DFT results

Q: What does scalar-relativistic PBE0 give for a single gas-phase pair of neutral K and Hg atoms (lowest state found, E(AB) − E(A) − E(B)) (remark: not checked against measurements)?
A: The interatomic potential at 2.2 Å is 3.034 eV, the interatomic potential at 2.4 Å is 1.659 eV, the interatomic potential at 2.6 Å is 0.869 eV, the interatomic potential at 2.8 Å is 0.417 eV, the interatomic potential at 3 Å is 0.164 eV and the interatomic potential at 3.25 Å is 0.005 eV.

Q: What does scalar-relativistic PBE0 give for a single gas-phase pair of neutral Cl and Ni atoms (lowest state found, E(AB) − E(A) − E(B)) (remark: not checked against measurements)?
A: The interatomic potential at 1.8 Å is -3.091 eV.

Q: What does scalar-relativistic ωB97M-V give for a single gas-phase pair of neutral Ni and Os atoms (lowest state found, E(AB) − E(A) − E(B)) (remark: not checked against measurements)?
A: The interatomic potential at 0.8 Å is 411.2 eV and the interatomic potential at 0.9 Å is 238.8 eV.

Task: estimate the scalar-relativistic LDA result for a single gas-phase pair of neutral Cl and W atoms (lowest state found, E(AB) − E(A) − E(B)) (remark: not checked against measurements).
Answer: interatomic potential at 0.3 Å 7321.9 eV, interatomic potential at 0.35 Å 4890.5 eV, interatomic potential at 0.4 Å 3380.4 eV, interatomic potential at 0.45 Å 2378.1 eV, interatomic potential at 0.5 Å 1702.8 eV and interatomic potential at 0.6 Å 932.7 eV

Task: estimate the scalar-relativistic MP2 result for a single gas-phase pair of neutral He and Ti atoms (lowest state found, E(AB) − E(A) − E(B)) (remark: not checked against measurements).
Answer: interatomic potential at 0.25 Å 717.0 eV, interatomic potential at 0.3 Å 485.7 eV, interatomic potential at 0.35 Å 337.1 eV, interatomic potential at 0.4 Å 239.4 eV, interatomic potential at 0.45 Å 174.1 eV and interatomic potential at 0.5 Å 129.5 eV

Q: What does scalar-relativistic PBE0 give for a single gas-phase pair of neutral Cu and Ba atoms (lowest state found, E(AB) − E(A) − E(B)) (remark: not checked against measurements)?
A: The interatomic potential at 0.3 Å is 9638.1 eV, the interatomic potential at 0.35 Å is 6485.2 eV, the interatomic potential at 0.4 Å is 4545.7 eV, the interatomic potential at 0.45 Å is 3193.3 eV, the interatomic potential at 0.5 Å is 2283.3 eV and the interatomic potential at 0.6 Å is 1258.9 eV.

Task: estimate the scalar-relativistic CCSD(T) result for a single gas-phase pair of neutral Y and Re atoms (lowest state found, E(AB) − E(A) − E(B)) (remark: not checked against measurements; lacks spin-orbit coupling, which matters here).
Answer: interatomic potential at 1.8 Å 2.317 eV and interatomic potential at 2.2 Å -0.963 eV

Q: What does scalar-relativistic ωB97M-V give for an isolated pair of neutral H and Cl atoms (lowest electronic state found, relative to the separate atoms) (remark: not checked against measurements)?
A: The interatomic potential at 0.25 Å is 285.4 eV, the interatomic potential at 0.3 Å is 202.3 eV, the interatomic potential at 0.35 Å is 147.9 eV, the interatomic potential at 0.4 Å is 109.3 eV, the interatomic potential at 0.45 Å is 80.86 eV and the interatomic potential at 0.5 Å is 59.47 eV.

Task: estimate the scalar-relativistic Hartree-Fock result for the Kr + Kr system (two neutral atoms in free space) (lowest state found, E(AB) − E(A) − E(B)) (remark: the same calculation in r2SCAN missed its lab check on noble gases' repulsion below 80 eV).
Answer: interatomic potential at 1.3 Å 67.42 eV, interatomic potential at 1.4 Å 49.99 eV, interatomic potential at 1.5 Å 37.83 eV, interatomic potential at 1.6 Å 29.17 eV, interatomic potential at 1.8 Å 17.04 eV and interatomic potential at 2 Å 9.681 eV

Q: What does scalar-relativistic MP2 give for a single gas-phase pair of neutral N and Kr atoms (lowest state found, E(AB) − E(A) − E(B)) (remark: not checked against measurements; less sure, as one determinant describes the pair poorly)?
A: The interatomic potential at 0.5 Å is 551.7 eV.

Task: estimate the scalar-relativistic MP2 result for a single gas-phase pair of neutral Cu and Nb atoms (lowest state found, E(AB) − E(A) − E(B)) (remark: not checked against measurements; less sure, as one determinant describes the pair poorly).
Answer: interatomic potential at 1 Å 115.9 eV, interatomic potential at 1.1 Å 71.95 eV, interatomic potential at 1.2 Å 44.54 eV, interatomic potential at 1.3 Å 27.41 eV and interatomic potential at 1.4 Å 16.78 eV

Task: estimate the scalar-relativistic Hartree-Fock result for a single gas-phase pair of neutral Li and Ge atoms (lowest state found, E(AB) − E(A) − E(B)) (remark: not checked against measurements).
Answer: interatomic potential at 1.3 Å 8.345 eV, interatomic potential at 1.4 Å 5.880 eV, interatomic potential at 1.5 Å 3.867 eV, interatomic potential at 1.6 Å 2.341 eV, interatomic potential at 1.8 Å 0.373 eV and interatomic potential at 2 Å -0.631 eV

Q: What does scalar-relativistic CCSD(T) give for a single gas-phase pair of neutral I and Bi atoms (lowest state found, E(AB) − E(A) − E(B)) (remark: not checked against measurements)?
A: The interatomic potential at 0.8 Å is 981.7 eV, the interatomic potential at 0.9 Å is 621.4 eV, the interatomic potential at 1 Å is 396.7 eV and the interatomic potential at 1.1 Å is 256.9 eV.

Task: estimate the scalar-relativistic LDA result for a single gas-phase pair of neutral Be and K atoms (lowest state found, E(AB) − E(A) − E(B)) (remark: not checked against measurements).
Answer: interatomic potential at 2.2 Å 0.916 eV, interatomic potential at 2.4 Å 0.420 eV, interatomic potential at 2.6 Å -0.025 eV, interatomic potential at 2.8 Å -0.275 eV and interatomic potential at 3 Å -0.397 eV

Q: What does scalar-relativistic LDA give for a single gas-phase pair of neutral Mg and Xe atoms (lowest state found, E(AB) − E(A) − E(B)) (remark: not checked against measurements)?
A: The interatomic potential at 0.2 Å is 11261.4 eV, the interatomic potential at 0.25 Å is 6947.5 eV, the interatomic potential at 0.3 Å is 4626.7 eV, the interatomic potential at 0.35 Å is 3216.0 eV, the interatomic potential at 0.4 Å is 2274.7 eV and the interatomic potential at 0.45 Å is 1647.9 eV.

Q: What does scalar-relativistic ωB97M-V give for a single gas-phase pair of neutral Te and W atoms (lowest state found, E(AB) − E(A) − E(B)) (remark: not checked against measurements; lacks spin-orbit coupling, which matters here)?
A: The interatomic potential at 1.1 Å is 195.3 eV, the interatomic potential at 1.2 Å is 128.3 eV, the interatomic potential at 1.3 Å is 85.26 eV, the interatomic potential at 1.4 Å is 57.15 eV, the interatomic potential at 1.5 Å is 37.45 eV and the interatomic potential at 1.6 Å is 23.29 eV.